As4 Ca3 In2 in Pnnm, In antisite on the As site, Wyckoff site 4g, x = 0.23, y = 0.83, z = 0 | HSE06 hybrid DFT | transition level above valence band (0/-1) 0.53 eV | transition level below conduction band (0/-1) 0.35 eV
LaCuS2 in P21/c, S vacancy, site 4e at 0.42 0.12 0.72 | DD-RSH-CAM (remark: further charges may be stable) | transition level above valence band (+2/0) 1.39 eV | transition level below conduction band (+2/0) 1.07 eV
S1 Se2 Zn3 in Cc, Se interstitial | HSE06 hybrid DFT | transition level above valence band (+2/+1) 0.27 eV
Ba3 O9 W2 in R-3c, W vacancy | r²SCAN with HSE06 band edges | transition level above valence band (+4/+3) 0.69 eV | transition level above valence band (+3/+2) 0.97 eV
Mg6 O8 Zr1 in Fm-3m, Mg vacancy | HSE06 hybrid DFT (remark: The perfect crystal gains by a distortion that a defect or a carrier set off in another calculation, so it is probably unstable at 0 K, and these numbers are for the undistorted form) | transition level above valence band (+2/+1) 0.44 eV
ordered Hf0.875Zr0.125O2 in P-1, Nb dopant on a Hf site, Wyckoff site 2i, x = 0.33, y = 0.09, z = 0.97 | r²SCAN with HSE06 band edges | transition level above valence band (+1/0) 3.88 eV | transition level below conduction band (+1/0) 1.71 eV | transition level below conduction band (0/-1) 1.18 eV
As4 Cd1 In4 S1 in R3m, As vacancy, Wyck. 3a, frac. coords. 0 0 0.95 | DD-RSH-CAM | transition level above valence band (+1/0) 0.56 eV | transition level below conduction band (+1/0) 0.00 eV
monoclinic zirconia, pair made of a Sr dopant on a Zr site and a Cl dopant on an O site | r2SCAN meta-GGA | transition level above valence band (+4/+3) -0.30 eV | transition level above valence band (-1/-2) 4.24 eV
Mg3 N4 Sr1 Ti1 in I4_1/a, O dopant on a N site, frac. coords [0.08, 0.08, 0.94], Wyckoff symbol 16f | r²SCAN with HSE06 band edges (remark: further charges may be stable) | transition level above valence band (+1/0) 2.94 eV
2H-tungsten ditelluride in P6_3/mmc, W vacancy | HSE06 hybrid DFT | transition level above valence band (+2/+1) 0.01 eV | transition level below conduction band (+2/+1) 1.23 eV | transition level above valence band (+1/0) 0.31 eV | transition level below conduction band (+1/0) 0.93 eV | transition level above valence band (0/-1) 0.72 eV | transition level below conduction band (0/-1) 0.52 eV
AlF3 in P4/nmm, Cl on F's site, site 8j at 0.12 0.12 0.09 | r²SCAN with HSE06 band edges | transition level above valence band (+2/+1) 0.34 eV
Ba3 O18 P4 V2 in P-1, La dopant on a Ba site, Wyckoff site 2i, x = 0.42, y = 0.79, z = 0.41 | r²SCAN with HSE06 band edges (remark: further charges may be stable) | transition level above valence band (+1/0) 2.19 eV | transition level below conduction band (+1/0) 1.03 eV
O9 P2 Ti2 in P-1, Ga dopant on a Ti site, Wyckoff site 2i, x = 0.14, y = 0.38, z = 0.31 | HSE06 hybrid DFT (remark: further charges may be stable) | transition level above valence band (+1/0) 0.46 eV | transition level below conduction band (+1/0) 4.33 eV
Na2Ge3P3 in C2/m, interstitial H | HSE06 hybrid DFT | transition level above valence band (+1/-1) 1.40 eV | transition level below conduction band (+1/-1) 0.33 eV
B24 C1 Mg2 in P-4n2, C vacancy | r²SCAN with HSE06 band edges | transition level above valence band (0/-1) 1.18 eV | transition level above valence band (-1/-2) 2.16 eV | transition level below conduction band (-1/-2) 1.23 eV
As1 P5 in Cm, Si dopant on a P site, Wyck. 2a, frac. coords. 0.6 0 0.7 | DD-RSH-CAM | transition level above valence band (0/-1) 0.05 eV | transition level below conduction band (0/-1) 0.67 eV
N2 W1 Zn1 in P6_3/mmc, W interstitial | HSE06 hybrid DFT (remark: further charges may be stable) | transition level above valence band (+2/+1) 0.61 eV | transition level below conduction band (+2/+1) 0.35 eV | transition level above valence band (+1/0) 0.71 eV | transition level below conduction band (+1/0) 0.25 eV
cubic barium zirconate in Pm-3m, vanadium dopant on a Zr site | r²SCAN with HSE06 band edges | transition level above valence band (+1/0) 2.56 eV | transition level below conduction band (+1/0) 2.13 eV | transition level above valence band (0/-1) 3.07 eV | transition level below conduction band (0/-1) 1.62 eV | transition level above valence band (-1/-2) 3.91 eV | transition level below conduction band (-1/-2) 0.78 eV
3R-molybdenum disulfide, F dopant on a S site, Wyck. 3a, frac. coords. 0 0 0.42 | HSE06 hybrid DFT | transition level above valence band (+1/0) 0.51 eV | transition level below conduction band (+1/0) 0.77 eV
marcasite-type ruthenium diphosphide in Pnnm, Ge dopant on a P site | HSE06 hybrid DFT | transition level above valence band (0/-1) 0.24 eV | transition level below conduction band (0/-1) 0.82 eV
CaH2P2O7 in C2/c, interstitial H | HSE06 hybrid DFT | transition level above valence band (+1/-1) 4.45 eV | transition level below conduction band (+1/-1) 3.25 eV
SbSiTe3 in R-3, I on Te's site | DD-RSH-CAM (remark: further charges may be stable) | transition level above valence band (+1/-1) 0.77 eV | transition level below conduction band (+1/-1) 0.12 eV
Ag2 Ba1 Mg1 O8 V2 in P-3, La dopant on a Ba site | r²SCAN with HSE06 band edges (remark: further charges may be stable) | transition level above valence band (+1/0) 3.59 eV | transition level below conduction band (+1/0) 0.83 eV
defect chalcopyrite zinc thiogallate in I-4, Ga vacancy, 2b site (0, 0, 0.5) | HSE06 hybrid DFT (remark: further charges may be stable) | transition level above valence band (+1/-1) 1.67 eV | transition level below conduction band (+1/-1) 1.87 eV